DFT results

- tetragonal Al4ZnIr5 (P4/mmm), silicon substituting for aluminum (8-fold site), 1 in every 16 substituted: r²SCAN length of lattice vector a 2.991 Å, unit cell dimension c 14.97 Å, avg. dopant–NN distance (8 neighbors) 2.548 Å, relative change in volume per atom -0.142 %
- In5Bi (R32), (10-10) surface, 6.6 Å film: HSE12s (remark: doubtful: it includes the strain energy of another functional's geometry) specific surface energy 0.3 J/m2
- Co5PdCu2O2 (I4/mmm): PBEsol+SOC magnetic moment 0.6 μ_B/atom
- monoclinic InHg2AgS4 (Cm), copper substituting for mercury (site 1 of 2), 1 in every 8 substituted: LDA (remark: doubtful: it includes the strain energy of another functional's geometry) substitution energy E_sub 0.0 eV
- SrSnO3 (Cmcm), Si substituting for Sn, 1 in 6: SevenNet-l3i5+D3(BJ) (machine-learned potential) substitution energy E_sub -1.4 eV
- monoclinic Y4SiSeS2 (P2/m), nitrogen substituting for sulfur (site 1 of 2), 12.5% N doping: GGA-PBEsol near-Fermi-level density of states (DOS, window half-width ≈ 0.4 eV) 0.312 states/eV per atom
- Cr3Si-type PtV3, cobalt substituting for vanadium, 1 in every 24 substituted: r²SCAN length of lattice vector a 4.772 Å, avg. dopant–NN distance (14 neighbors) 2.759 Å, relative change in volume per atom -0.753 %
- orthorhombic BiCu3S4 (Pmn21): r²SCAN ΔHf -0.3 eV/atom
- monoclinic CdZnCa2As2 (P2/m): HSE theoretical Eg 1.0 eV
- tetragonal ordered Cd0.6Zn0.4Te (I-4m2), (100)-oriented surface, slab thickness = 6.7 Å: r²SCAN IP 5.4 eV
- trigonal GaGeSb (P-3m1), arsenic substituting for germanium, 1 in every 8 substituted: vdW-DF2 near-Fermi-level density of states (DOS, window half-width ≈ 0.4 eV) 0.207 states/eV per atom
- VAu (P21/m), (100) surface, 5.5 Å film: LDA near-Fermi-level density of states (DOS, window half-width ≈ 0.2 eV) 0.894 states/eV per atom
- cubic W4SrO12 (Im-3m), neutral carbon at an interstitial site, 34-site supercell: r²SCAN (remark: doubtful: the cell's symmetry or starting geometry may have kept it from a lower structure) near-Fermi-level density of states (DOS, window half-width ≈ 0.4 eV) 0.355 states/eV per atom
- Zr2Ti2GeSi (P4mm), In substituting for Si, 1 in 4: GGA-PBEsol substitution energy E_sub 2.2 eV
- CrGa4 (R-3m), Ti substituting for Cr, 1 in 5: r²SCAN near-Fermi-level density of states (DOS, window half-width ≈ 0.4 eV) 0.357 states/eV per atom
- orthorhombic GaNa2I3 (Immm), bromine substituting for iodine (site 2 of 2), 1 in every 27 substituted: r²SCAN length of lattice vector a 4.591 Å, b-axis lattice constant 6.506 Å, unit cell dimension c 13.84 Å, avg. dopant–NN distance (6 neighbors) 3.134 Å, relative change in volume per atom -0.629 %
- orthorhombic Sn3PbSe4 (Cmmm): GGA-PBEsol atomic volume 27 Å^3/atom
- tetragonal Al3Ru2 (I4/mmm), (110)-oriented surface, slab thickness = 6.5 Å: r2SCAN+rVV10 (remark: doubtful: it includes the strain energy of another functional's geometry) specific surface energy 2.4 J/m2
- Nb3Rh (Pm-3n), Li substituting for Nb, 1 in 24: r²SCAN substitution energy E_sub 1.4 eV
- tetragonal Zn2Y2Ca (P4/mbm), (101)-oriented surface, slab thickness = 11.8 Å: HISS (remark: doubtful: it includes the strain energy of another functional's geometry) specific surface energy 1.0 J/m2
- trigonal PtSeTe (P3m1): r2SCAN+rVV10 near-Fermi-level density of states (DOS, window half-width ≈ 0.4 eV) 0.340 states/eV per atom
- orthorhombic Ga4InAlRb4 (Imm2): r²SCAN ΔHf -0.2 eV/atom
- hexagonal CrHfP (P-62m): GGA-PBEsol near-Fermi-level density of states (DOS, window half-width ≈ 0.4 eV) 0.632 states/eV per atom
- Ba4BiTeO (Cmcm), neutral Te vacancy, 28-atom cell, from the pure elements: SOGGA11 (remark: doubtful: it includes the strain energy of another functional's geometry) E_f 4.1 eV
- rhombohedral BiRbF6 (R-3), (11-20)-oriented surface, slab thickness = 11.7 Å: HISS theoretical Eg 6.3 eV
- orthorhombic Al2CuAg2 (Imm2), neutral aluminum antisite on the copper site, 35-site supercell: GGA-PBEsol near-Fermi-level density of states (DOS, window half-width ≈ 0.4 eV) 0.299 states/eV per atom
- monoclinic CrNb5CN5 (Pm), hafnium substituting for niobium (site 2 of 5), 1 in every 10 substituted: r²SCAN (remark: not the ground state; doubtful) total spin moment ms of the cell 5.859 μ_B
- orthorhombic Fe6Mn3SiGe2 (Immm): GGA-PBEsol bulk modulus K 250 GPa
- orthorhombic Zn2Ir3Y3Mg (Amm2), (010)-oriented surface, slab thickness = 18.3 Å: HSE12s WF 2.9 eV
- hexagonal AlNb4C2As (P-6m2), neutral vacant arsenic site, 32-site supercell: GGA-PBEsol near-Fermi-level density of states (DOS, window half-width ≈ 0.4 eV) 0.410 states/eV per atom
- monoclinic TiSbP3 (Pm): GGA-PBEsol near-Fermi-level density of states (DOS, window half-width ≈ 0.4 eV) 0.490 states/eV per atom, Voigt–Reuss–Hill shear modulus 40.45 GPa, Hill Young's modulus EH 106.2 GPa, maximum phonon frequency at Γ (simulation cell) 363.9 cm-1, ν (Hill average) 0.312, speed of sound (longitudinal, polycrystalline) 5.559 km s⁻¹
- orthorhombic Ga3InTi2Ca (Fmm2): r²SCAN crystal density 5.790 g/cc, mean nearest-neighbor separation 2.787 Å, length of lattice vector a 5.389 Å, b-axis lattice constant 10.03 Å, unit cell dimension c 9.759 Å, mean interatomic distance between gallium and its 11 nearest neighbouring atoms 2.944 Å